DFT results

| Formula | Space group | Theory | Density of states at the Fermi level with spin-orbit coupling [per eV per atom] |
|---|---|---|---|
| AuPdMg₆ | I4/mmm | r2SCAN | 0.28 |
| Y2Au6In | P-3m1 | r2SCAN | 0.39 |